transition-state theory on RPBE//r2SCAN+rVV10 run on hydroxylated α-quartz SiO₂(0001) surface with a geminal silanol density of 9.7 OH/nm², etch step (*O)2Si(OH)2 + H2O(g) → (*O)Si(OH)3 + *OH (H2O breaking the Si-O back bond), 1.44 nm^2 surface supercell (remark: r2SCAN+rVV10 missed its lab check on barriers) finished: base-10 logarithm of the forward rate per unoccupied site in s⁻¹, from the gas at 1 Torr, 25 °C = -29.3, base-10 logarithm of the forward rate per unoccupied site in s⁻¹, from the gas at 1 Torr, 250 °C = -15.9, base-10 logarithm of the forward rate per unoccupied site in s⁻¹, from the gas at 1 Torr, 600 °C = -8.6, log10 of the unimolecular rate constant in s⁻¹ at 25 °C, adsorbed state to transition state = -21.7
transition-state theory on HSE06-D3(BJ)//r2SCAN+rVV10 run on Si(111) surface with each topmost Si atom bonded to one H atom, etch step (*Si)GeH2Cl + HF(g) → *SiH + GeH2ClF(g) (HF breaking the last Ge-Si back bond), supercell cross-section 1.15 nm² (remark: r2SCAN+rVV10 missed its lab check on barriers) finished: log10 of the forward rate per vacant site (s⁻¹) from the gas at a reactant partial pressure of 1 Torr and 25 °C = -28.0, log10 of the forward rate per vacant site (s⁻¹) from the gas at a reactant partial pressure of 1 Torr and 250 °C = -14.7, log10 of the forward rate per vacant site (s⁻¹) from the gas at a reactant partial pressure of 1 Torr and 600 °C = -7.6, common logarithm of the rate coefficient in s⁻¹ for crossing the barrier from the adsorbed state at 25 °C = -23.0, common logarithm of the rate coefficient in s⁻¹ for crossing the barrier from the adsorbed state at 250 °C = -8.0, common logarithm of the rate coefficient in s⁻¹ for crossing the barrier from the adsorbed state at 600 °C = -0.1